Computed values

Task: estimate the r2SCAN+rVV10 result for Ru adatom on Pt(2 ML)/Ru(0001), pseudomorphic (remark: the added element's arrangement is assumed).
Answer: ΔE(hcp − fcc) 0.072 eV

Task: estimate the r2SCAN+rVV10 result for Ir adatom on Ru(2 ML)/Ir(111), pseudomorphic (remark: the program warned about an electronic state; the added element's arrangement is assumed).
Answer: ΔE(hcp − fcc) -0.446 eV